Relaxed structures from a DFT study of Al(CH3)2 adsorbed on Al/Rh-terminated RhAl(110) precovered with 15.8 Al per nm²

They can include metastable forms and reference structures, such as a clean host or a free molecule. Learned potentials proposed many of the starting structures, and made any amorphous part.

A slab (Al49C2H6Rh32), relaxed in rev-vdW-DF2 with the first 32 atoms held:
89
Lattice="10.3569 0 0 -3.4523 9.7646 0 0 0 27.5" pbc="T T F"
Rh 0.863 1.221 6
Al 3.452 1.221 6
Rh 6.042 1.221 6
Al 8.631 1.221 6
Al 0 3.662 6
Rh 2.589 3.662 6
Al 5.178 3.662 6
Rh 7.768 3.662 6
Rh -0.863 6.103 6
Al 1.726 6.103 6
Rh 4.315 6.103 6
Al 6.905 6.103 6
Al -1.726 8.544 6
Rh 0.863 8.544 6
Al 3.452 8.544 6
Rh 6.042 8.544 6
Al 0 0 8.114
Rh 2.589 0 8.114
Al 5.178 0 8.114
Rh 7.768 0 8.114
Rh -0.863 2.441 8.114
Al 1.726 2.441 8.114
Rh 4.315 2.441 8.114
Al 6.905 2.441 8.114
Al -1.726 4.882 8.114
Rh 0.863 4.882 8.114
Al 3.452 4.882 8.114
Rh 6.042 4.882 8.114
Rh -2.589 7.324 8.114
Al 0 7.324 8.114
Rh 2.589 7.324 8.114
Al 5.179 7.324 8.114
Rh 0.861 1.22 10.213
Al 3.446 1.219 10.244
Rh 6.035 1.227 10.221
Al 8.622 1.226 10.247
Al -0.008 3.661 10.247
Rh 2.599 3.652 10.219
Rh 7.76 3.666 10.219
Rh -0.86 6.101 10.213
Al 1.725 6.105 10.239
Rh 4.324 6.1 10.215
Al 6.904 6.111 10.242
Al -1.732 8.547 10.243
Rh 0.865 8.544 10.214
Rh 6.04 8.546 10.215
Al 3.449 8.553 10.248
Al 5.174 3.665 10.255
Al 5.148 0.018 12.298
Al 10.316 0.029 12.294
Al 1.676 2.457 12.292
Al 6.859 2.472 12.307
Al 3.425 4.909 12.285
Al 8.613 4.907 12.292
Al -0.026 7.339 12.286
Al 5.144 7.361 12.296
Rh 7.765 0.014 12.419
Rh 9.48 2.438 12.413
Rh 0.882 4.87 12.402
Rh 6.057 4.896 12.439
Rh -2.583 7.324 12.411
Rh 2.603 7.319 12.401
Rh -0.863 9.755 12.406
Rh 4.304 2.428 12.463
Al 4.737 3.986 14.459
Al -0.465 4.07 14.509
Al 1.204 6.46 14.52
Al -2.294 8.939 14.539
Al 2.912 8.852 14.506
Al 2.811 1.551 14.558
Al 7.976 1.665 14.596
Al 6.366 6.581 14.566
Al 0.268 8.915 14.83
Al 0.185 1.617 14.88
Al 2.084 4.062 14.893
Al 7.306 4.222 14.875
Al -1.428 6.529 14.851
Al 3.755 6.452 14.909
Al 5.443 9.04 14.891
Al 5.333 1.454 14.963
Al 5.432 3.418 16.996
H 7.837 2.378 17.517
H 2.954 3.778 17.77
H 3.9 5.257 18.007
C 7.01 2.855 18.061
C 3.943 4.156 18.076
H 7.41 3.736 18.59
H 6.654 2.149 18.832
H 4.085 3.899 19.138

A slab (Al49C2H6Rh32), relaxed in rev-vdW-DF2 with the first 32 atoms held:
89
Lattice="10.3569 0 0 -3.4523 9.7646 0 0 0 27.5" pbc="T T F"
Rh 0.863 1.221 6
Al 3.452 1.221 6
Rh 6.042 1.221 6
Al 8.631 1.221 6
Al 0 3.662 6
Rh 2.589 3.662 6
Al 5.178 3.662 6
Rh 7.768 3.662 6
Rh -0.863 6.103 6
Al 1.726 6.103 6
Rh 4.315 6.103 6
Al 6.905 6.103 6
Al -1.726 8.544 6
Rh 0.863 8.544 6
Al 3.452 8.544 6
Rh 6.042 8.544 6
Al 0 0 8.114
Rh 2.589 0 8.114
Al 5.178 0 8.114
Rh 7.768 0 8.114
Rh -0.863 2.441 8.114
Al 1.726 2.441 8.114
Rh 4.315 2.441 8.114
Al 6.905 2.441 8.114
Al -1.726 4.882 8.114
Rh 0.863 4.882 8.114
Al 3.452 4.882 8.114
Rh 6.042 4.882 8.114
Rh -2.589 7.324 8.114
Al 0 7.324 8.114
Rh 2.589 7.324 8.114
Al 5.179 7.324 8.114
Rh 0.835 1.234 10.209
Al 3.454 1.223 10.208
Rh 6.06 1.209 10.224
Rh 2.584 3.662 10.194
Al 5.192 3.664 10.242
Rh 7.77 3.662 10.243
Rh -0.874 6.109 10.23
Al 1.718 6.091 10.208
Rh 4.336 6.095 10.201
Al -1.739 8.539 10.242
Rh 0.867 8.542 10.188
Rh 6.04 8.549 10.24
Al 3.467 8.557 10.238
Al 8.626 1.227 10.288
Al -0.014 3.659 10.26
Al 6.911 6.103 10.283
Rh 2.585 0.029 12.289
Al 10.33 0.041 12.313
Rh 4.313 2.426 12.323
Al 6.911 2.412 12.332
Al 1.725 2.453 12.301
Al 3.455 4.864 12.287
Al 8.61 4.916 12.329
Rh 2.594 7.292 12.287
Al 5.213 7.282 12.297
Al 0.01 7.384 12.314
Al 1.693 9.718 12.337
Rh 0.881 4.886 12.377
Rh -0.859 2.47 12.499
Rh 6.029 4.854 12.458
Rh -2.567 7.37 12.492
Rh 4.279 9.729 12.519
Al 3.418 1.266 14.416
Al 1.57 6.3 14.402
Al 3.676 8.028 14.438
Al 5.348 3.101 14.588
Al -0.274 4.33 14.642
Al -1.959 9.225 14.557
Al 4.6 5.552 14.738
Al 0.556 1.919 14.818
Al 2.524 3.787 14.797
Al -1.231 6.77 14.781
Al 9.04 0.058 14.926
Al 6.248 0.65 14.868
Al 8.195 2.48 14.889
Al 7.249 4.91 14.881
Al 6.483 7.396 14.9
Al 0.626 8.679 15.398
Al 2.493 7.28 16.676
H 0.152 9.199 17.46
C 0.984 8.479 17.606
H 4.199 5.784 17.926
C 3.415 6.495 18.23
H 0.541 7.671 18.212
H 1.701 9.043 18.227
H 3.89 7.281 18.838
H 2.701 5.957 18.874

A slab (Al49C2H6Rh32), relaxed in rev-vdW-DF2 with the first 32 atoms held:
89
Lattice="10.3569 0 0 -3.4523 9.7646 0 0 0 27.5" pbc="T T F"
Rh 0.863 1.221 6
Al 3.452 1.221 6
Rh 6.042 1.221 6
Al 8.631 1.221 6
Al 0 3.662 6
Rh 2.589 3.662 6
Al 5.178 3.662 6
Rh 7.768 3.662 6
Rh -0.863 6.103 6
Al 1.726 6.103 6
Rh 4.315 6.103 6
Al 6.905 6.103 6
Al -1.726 8.544 6
Rh 0.863 8.544 6
Al 3.452 8.544 6
Rh 6.042 8.544 6
Al 0 0 8.114
Rh 2.589 0 8.114
Al 5.178 0 8.114
Rh 7.768 0 8.114
Rh -0.863 2.441 8.114
Al 1.726 2.441 8.114
Rh 4.315 2.441 8.114
Al 6.905 2.441 8.114
Al -1.726 4.882 8.114
Rh 0.863 4.882 8.114
Al 3.452 4.882 8.114
Rh 6.042 4.882 8.114
Rh -2.589 7.324 8.114
Al 0 7.324 8.114
Rh 2.589 7.324 8.114
Al 5.179 7.324 8.114
Rh 0.869 1.22 10.195
Rh 6.037 1.218 10.229
Al 8.618 1.206 10.225
Al 0.013 3.676 10.223
Rh 2.595 3.664 10.228
Rh 7.761 3.663 10.196
Rh -0.849 6.1 10.199
Rh 4.308 6.105 10.23
Al 6.896 6.094 10.228
Rh 0.871 8.541 10.229
Rh 6.027 8.547 10.201
Al -1.718 8.552 10.227
Al 3.457 1.222 10.268
Al 5.174 3.661 10.27
Al 1.734 6.109 10.275
Al 3.445 8.538 10.277
Rh -0.862 2.442 12.295
Al 1.735 2.416 12.298
Al 6.894 2.468 12.298
Al -1.724 4.887 12.292
Al 3.461 4.881 12.326
Rh -2.589 7.324 12.295
Al 0.002 7.304 12.317
Al 5.176 7.344 12.318
Al 1.721 9.761 12.326
Al 6.903 9.762 12.293
Rh 7.783 0.01 12.437
Rh 0.848 4.874 12.429
Rh 6.061 4.893 12.41
Rh -0.883 9.756 12.403
Rh 4.315 2.439 12.455
Rh 2.589 7.321 12.488
Al 8.465 1.567 14.443
Al 0.159 3.339 14.442
Al 6.764 6.468 14.498
Al -1.589 8.206 14.489
Al 1.103 0.885 14.743
Al 7.524 4.024 14.742
Al 3.758 0.282 14.773
Al 5.631 2.159 14.835
Al 2.997 2.755 14.829
Al 4.87 4.633 14.793
Al 2.053 5.192 14.771
Al -0.715 5.756 14.843
Al 5.888 8.919 14.847
Al 3.121 9.487 14.79
Al 3.934 7.064 14.86
Al 1.241 7.613 14.856
Al -0.856 2.436 16.813
H 0.976 0.569 17.468
H 7.69 4.313 17.48
C 0.404 1.384 17.936
C 8.242 3.48 17.943
H 1.135 2.077 18.388
H 7.492 2.791 18.37
H -0.178 0.942 18.764
H 8.816 3.898 18.788

A slab (Al49C2H6Rh32), relaxed in rev-vdW-DF2 with the first 32 atoms held:
89
Lattice="10.3569 0 0 -3.4523 9.7646 0 0 0 27.5" pbc="T T F"
Rh 0.863 1.221 6
Al 3.452 1.221 6
Rh 6.042 1.221 6
Al 8.631 1.221 6
Al 0 3.662 6
Rh 2.589 3.662 6
Al 5.178 3.662 6
Rh 7.768 3.662 6
Rh -0.863 6.103 6
Al 1.726 6.103 6
Rh 4.315 6.103 6
Al 6.905 6.103 6
Al -1.726 8.544 6
Rh 0.863 8.544 6
Al 3.452 8.544 6
Rh 6.042 8.544 6
Al 0 0 8.114
Rh 2.589 0 8.114
Al 5.178 0 8.114
Rh 7.768 0 8.114
Rh -0.863 2.441 8.114
Al 1.726 2.441 8.114
Rh 4.315 2.441 8.114
Al 6.905 2.441 8.114
Al -1.726 4.882 8.114
Rh 0.863 4.882 8.114
Al 3.452 4.882 8.114
Rh 6.042 4.882 8.114
Rh -2.589 7.324 8.114
Al 0 7.324 8.114
Rh 2.589 7.324 8.114
Al 5.179 7.324 8.114
Rh 0.856 1.223 10.23
Al 3.443 1.212 10.228
Rh 6.055 1.218 10.199
Rh 2.575 3.665 10.201
Al 5.187 3.67 10.227
Rh 7.776 3.659 10.229
Rh -0.868 6.1 10.229
Al 1.713 6.089 10.225
Rh 4.321 6.102 10.195
Rh 0.857 8.545 10.196
Rh 6.048 8.546 10.228
Al 3.465 8.558 10.223
Al 8.639 1.227 10.275
Al -0.007 3.655 10.277
Al 6.909 6.104 10.268
Al -1.73 8.543 10.27
Al 5.181 0.005 12.292
Rh 4.316 2.442 12.295
Al 6.906 2.422 12.317
Al 1.724 2.462 12.318
Al 3.451 4.879 12.293
Al 8.625 4.878 12.326
Rh 2.59 7.324 12.295
Al 5.188 7.298 12.298
Al -0.01 7.351 12.299
Al -3.443 9.763 12.325
Rh 2.609 0.011 12.41
Rh 0.878 4.893 12.438
Rh 6.022 4.874 12.403
Rh 4.301 9.756 12.428
Rh -0.863 2.439 12.488
Rh -2.589 7.321 12.455
Al 1.562 6.451 14.445
Al 3.612 8.223 14.439
Al 3.312 1.587 14.498
Al 5.316 3.324 14.489
Al 4.554 5.768 14.743
Al 0.619 8.907 14.742
Al 8.958 0.311 14.769
Al 6.189 0.875 14.845
Al 2.436 4.037 14.847
Al -0.331 4.606 14.79
Al 7.211 5.166 14.773
Al -1.274 7.042 14.836
Al 6.449 7.638 14.828
Al -2.035 9.516 14.791
Al 0.482 2.184 14.861
Al 8.145 2.732 14.857
Al 2.6 7.333 16.812
H 4.44 5.472 17.463
H 0.763 9.186 17.483
C 3.871 6.29 17.931
C 1.348 8.377 17.948
H 4.606 6.986 18.371
H 0.628 7.68 18.412
H 3.299 5.851 18.767
H 1.935 8.828 18.767

A slab (Al49C2H6Rh32), relaxed in rev-vdW-DF2 with the first 32 atoms held:
89
Lattice="10.3569 0 0 -3.4523 9.7646 0 0 0 27.5" pbc="T T F"
Rh 0.863 1.221 6
Al 3.452 1.221 6
Rh 6.042 1.221 6
Al 8.631 1.221 6
Al 0 3.662 6
Rh 2.589 3.662 6
Al 5.178 3.662 6
Rh 7.768 3.662 6
Rh -0.863 6.103 6
Al 1.726 6.103 6
Rh 4.315 6.103 6
Al 6.905 6.103 6
Al -1.726 8.544 6
Rh 0.863 8.544 6
Al 3.452 8.544 6
Rh 6.042 8.544 6
Al 0 0 8.114
Rh 2.589 0 8.114
Al 5.178 0 8.114
Rh 7.768 0 8.114
Rh -0.863 2.441 8.114
Al 1.726 2.441 8.114
Rh 4.315 2.441 8.114
Al 6.905 2.441 8.114
Al -1.726 4.882 8.114
Rh 0.863 4.882 8.114
Al 3.452 4.882 8.114
Rh 6.042 4.882 8.114
Rh -2.589 7.324 8.114
Al 0 7.324 8.114
Rh 2.589 7.324 8.114
Al 5.179 7.324 8.114
Rh 0.835 1.234 10.209
Al 3.454 1.223 10.208
Rh 6.061 1.209 10.224
Rh 2.584 3.662 10.194
Al 5.192 3.664 10.242
Rh 7.77 3.662 10.243
Rh -0.874 6.109 10.23
Al 1.718 6.091 10.208
Rh 4.336 6.095 10.2
Al -1.739 8.539 10.242
Rh 0.867 8.542 10.187
Rh 6.04 8.549 10.24
Al 3.467 8.557 10.238
Al 8.626 1.227 10.288
Al -0.014 3.659 10.26
Al 6.911 6.103 10.283
Rh 2.585 0.029 12.289
Al 10.33 0.042 12.313
Rh 4.313 2.426 12.323
Al 6.911 2.412 12.332
Al 1.726 2.453 12.3
Al 3.455 4.864 12.287
Al 8.61 4.916 12.329
Rh 2.594 7.292 12.286
Al 5.213 7.282 12.297
Al 0.01 7.384 12.314
Al 1.693 9.718 12.338
Rh 0.881 4.886 12.377
Rh -0.859 2.471 12.499
Rh 6.029 4.854 12.457
Rh -2.567 7.37 12.492
Rh 4.279 9.729 12.519
Al 3.418 1.266 14.416
Al 1.57 6.302 14.402
Al 3.676 8.029 14.437
Al 5.347 3.101 14.588
Al -0.275 4.331 14.642
Al -1.96 9.225 14.557
Al 4.6 5.552 14.738
Al 0.556 1.919 14.817
Al 2.523 3.788 14.796
Al -1.231 6.771 14.781
Al 9.039 0.058 14.927
Al 6.247 0.65 14.868
Al 8.195 2.48 14.889
Al 7.249 4.911 14.881
Al 6.482 7.396 14.901
Al 0.624 8.68 15.4
Al 2.495 7.284 16.675
H 0.146 9.193 17.463
C 0.983 8.479 17.607
H 4.228 5.819 17.925
C 3.421 6.502 18.229
H 0.546 7.669 18.215
H 1.698 9.047 18.227
H 2.715 5.935 18.857
H 3.866 7.293 18.853

A slab (Al48Rh32), relaxed in rev-vdW-DF2 with the first 32 atoms held:
80
Lattice="10.3569 0 0 -3.4523 9.7646 0 0 0 27.5" pbc="T T F"
Rh 0.863 1.221 6
Al 3.452 1.221 6
Rh 6.042 1.221 6
Al 8.631 1.221 6
Al 0 3.662 6
Rh 2.589 3.662 6
Al 5.178 3.662 6
Rh 7.768 3.662 6
Rh -0.863 6.103 6
Al 1.726 6.103 6
Rh 4.315 6.103 6
Al 6.905 6.103 6
Al -1.726 8.544 6
Rh 0.863 8.544 6
Al 3.452 8.544 6
Rh 6.042 8.544 6
Al 0 0 8.114
Rh 2.589 0 8.114
Al 5.178 0 8.114
Rh 7.768 0 8.114
Rh -0.863 2.441 8.114
Al 1.726 2.441 8.114
Rh 4.315 2.441 8.114
Al 6.905 2.441 8.114
Al -1.726 4.882 8.114
Rh 0.863 4.882 8.114
Al 3.452 4.882 8.114
Rh 6.042 4.882 8.114
Rh -2.589 7.324 8.114
Al 0 7.324 8.114
Rh 2.589 7.324 8.114
Al 5.179 7.324 8.114
Rh 0.855 1.221 10.226
Al 3.441 1.209 10.227
Rh 6.054 1.217 10.196
Rh 2.578 3.665 10.195
Al 5.19 3.674 10.227
Rh 7.776 3.662 10.227
Rh -0.872 6.103 10.226
Al 1.715 6.091 10.227
Rh 4.327 6.099 10.196
Rh 0.851 8.548 10.195
Rh 6.05 8.544 10.226
Al 3.464 8.556 10.228
Al 8.635 1.222 10.274
Al -0.005 3.66 10.273
Al 6.909 6.104 10.274
Al -1.731 8.543 10.273
Al -0.001 0.001 12.336
Al 5.179 0 12.304
Rh 4.315 2.441 12.28
Al 6.906 2.418 12.311
Al 1.725 2.464 12.31
Al -1.727 4.883 12.336
Al 3.452 4.882 12.304
Al -0.001 7.346 12.31
Rh 2.589 7.323 12.28
Al 5.18 7.3 12.311
Rh 2.606 0.01 12.418
Rh 0.88 4.892 12.418
Rh 6.025 4.872 12.422
Rh 4.299 9.754 12.422
Rh -0.863 2.442 12.458
Rh -2.589 7.324 12.458
Al 3.331 1.549 14.478
Al 5.299 3.323 14.481
Al 1.605 6.431 14.478
Al 3.573 8.206 14.481
Al 8.924 0.267 14.812
Al 6.223 0.879 14.819
Al 0.464 2.138 14.83
Al 8.169 2.731 14.832
Al 2.409 3.993 14.819
Al -0.293 4.601 14.802
Al 7.198 5.149 14.812
Al 4.497 5.761 14.819
Al -1.263 7.02 14.829
Al 6.442 7.613 14.832
Al 0.683 8.876 14.818
Al -2.019 9.483 14.802
